r²SCAN+rVV10 run on AlMe2Cl adsorbed on α-quartz SiO2(10-10) with 7.6 vicinal silanols per nm², associative (non-dissociative) adsorption at 0.76 nm⁻² finished: deformation energy of the surface = 0.44 eV, deformation energy of the adsorbate = 0.34 eV, interaction energy of the deformed adsorbate and surface = -2.21 eV, nonlocal dispersion term of the adsorption energy = -0.31 eV